compound & system & functional & remark & result \\
\hline
2H-phase MoS$_2$ (P63/mmc) with 1% Sb-for-S substitution (dopant concentration 3.7×10²⁰ cm⁻³) & bulk layered crystal, periodic array of neutral dopants, at the undoped r2SCAN+rVV10 lattice, no spin-orbit coupling & TASK on r2SCAN+rVV10 geometries & not checked against measurements & band velocity relative to the undoped band's (corrected for the array's band folding, at the Fermi surface) 0.93; spectral weight kept by the unfolded band (at the Fermi surface) 89 %; share of the band on Sb (at the Fermi surface) 3.0 %; share of the band on the replaced atom before doping (at the Fermi surface) 0.3 % \\
Mo_Zn-doped MgZnO$_2$ (Pmc21) at 6.25% site fraction, 1.3×10²¹ Mo/cm³ & ordered alloy, periodic array of neutral dopants, at the undoped r2SCAN lattice, site symmetry 1, no spin-orbit coupling & LAK on r2SCAN geometries & not checked against measurements; another form is close in energy, and other methods may prefer it; its carriers are neither clearly free nor bound & band velocity relative to the undoped band's (corrected for the array's band folding, conduction band, at the level that one electron per dopant would reach) 0.88; spectral weight kept by the unfolded band (conduction band, at the level that one electron per dopant would reach) 84 %; share of the band on Mo (conduction band, at the level that one electron per dopant would reach) 13 %; share of the band on the replaced atom before doping (conduction band, at the level that one electron per dopant would reach) 2.0 % \\
heavily beryllium-doped InAlP$_2$ (P-4m2) with 12.5% aluminum-site substitution (1.4×10²¹ cm⁻³) & ordered alloy, periodic array of neutral dopants, at the undoped r2SCAN lattice, no spin-orbit coupling & TASK on r2SCAN geometries & not checked against measurements & band velocity relative to the undoped band's (corrected for the array's band folding, at the Fermi surface) 1.01; spectral weight kept by the unfolded band (at the Fermi surface) 93 %; share of the band on Be (at the Fermi surface) 1.2 %; share of the band on the replaced atom before doping (at the Fermi surface) 0.7 % \\
Zn2SnO4 (P4122) with Ta on 12.5% of the Sn sites (1.5×10²¹ cm⁻³) & periodic array of neutral dopants, at the undoped r2SCAN lattice, no spin-orbit coupling & r²SCAN & not checked against measurements & band velocity relative to the undoped band's (corrected for the array's band folding, at the Fermi surface) 0.91; spectral weight kept by the unfolded band (at the Fermi surface) 89 %; share of the band on Ta (at the Fermi surface) 4.9 %; share of the band on the replaced atom before doping (at the Fermi surface) 2.7 % \\
heavily sulfur-doped GaAlAs$_2$ (P-4m2) with 6.25% arsenic-site substitution (1.4×10²¹ cm⁻³) & ordered alloy, periodic array of neutral dopants, at the undoped r2SCAN lattice, no spin-orbit coupling & LAK on r2SCAN geometries & not checked against measurements & band velocity relative to the undoped band's (corrected for the array's band folding, at the Fermi surface) 0.95; spectral weight kept by the unfolded band (at the Fermi surface) 89 %; share of the band on S (at the Fermi surface) 5.4 %; share of the band on the replaced atom before doping (at the Fermi surface) 2.5 % \\
ZnSe (F-43m) with N replacing 3.12% of the Se atoms (6.9×10²⁰ cm⁻³) & periodic array of neutral dopants, at the undoped r2SCAN lattice, no spin-orbit coupling & LAK on r2SCAN geometries & not checked against measurements & band velocity relative to the undoped band's (corrected for the array's band folding, at the Fermi surface) 0.95; spectral weight kept by the unfolded band (at the Fermi surface) 95 %; share of the band on N (at the Fermi surface) 3.2 %; share of the band on the replaced atom before doping (at the Fermi surface) 2.4 % \\
Si-substituted R3m InGaZnO$_4$ (Ga-site fraction 4%, dopant density 4.9×10²⁰ cm⁻³) & crystal with Ga and Zn in separate layers, periodic array of neutral dopants, at the undoped r2SCAN lattice, no spin-orbit coupling & LAK on r2SCAN geometries & not checked against measurements & band velocity relative to the undoped band's (corrected for the array's band folding, at the Fermi surface) 1; spectral weight kept by the unfolded band (at the Fermi surface) 99 %; share of the band on Si (at the Fermi surface) 0.4 %; share of the band on the replaced atom before doping (at the Fermi surface) 0.7 % \\
GaP (F-43m) with Mg on 3.12% of the Ga sites (7.7×10²⁰ cm⁻³) & periodic array of neutral dopants, at the undoped r2SCAN lattice, no spin-orbit coupling & LAK on r2SCAN geometries & not checked against measurements & band velocity relative to the undoped band's (corrected for the array's band folding, at the Fermi surface) 0.94; spectral weight kept by the unfolded band (at the Fermi surface) 92 %; share of the band on Mg (at the Fermi surface) 0.7 %; share of the band on the replaced atom before doping (at the Fermi surface) 0.8 % \\
ZnSe (F-43m) with Li replacing 3.12% of the Zn atoms (6.9×10²⁰ cm⁻³) & periodic array of neutral dopants, at the undoped r2SCAN lattice, no spin-orbit coupling & HSE06 on r2SCAN geometries & not checked against measurements & band velocity relative to the undoped band's (corrected for the array's band folding, at the Fermi surface) 0.98; spectral weight kept by the unfolded band (at the Fermi surface) 97 %; share of the band on Li (at the Fermi surface) 0.5 %; share of the band on the replaced atom before doping (at the Fermi surface) 0.6 % \\
BP (F-43m) at 3.12% Be occupancy of the B site (1.3×10²¹ Be atoms per cm³) & periodic array of neutral dopants, at the undoped r2SCAN lattice, no spin-orbit coupling & LAK on r2SCAN geometries & not checked against measurements & band velocity relative to the undoped band's (corrected for the array's band folding, at the Fermi surface) 0.98; spectral weight kept by the unfolded band (at the Fermi surface) 89 %; share of the band on Be (at the Fermi surface) 3.9 %; share of the band on the replaced atom before doping (at the Fermi surface) 1.4 % \\
MgZnO2 (Pmc21) with In on 12.5% of the Mg sites (2.6×10²¹ cm⁻³) & ordered alloy, periodic array of neutral dopants, at the undoped r2SCAN lattice, no spin-orbit coupling & r²SCAN & not checked against measurements; the mass is rough, as the band is strongly mixed & band velocity relative to the undoped band's (corrected for the array's band folding, at the Fermi surface) 0.89 \\
GaAs (F-43m) with Sn replacing 3.12% of the As atoms (6.9×10²⁰ cm⁻³) & periodic array of neutral dopants, at the undoped r2SCAN lattice, no spin-orbit coupling & HSE06 on r2SCAN geometries & not checked against measurements; the mass is rough, as the band is strongly mixed & band velocity relative to the undoped band's (corrected for the array's band folding, at the Fermi surface) 1.02 \\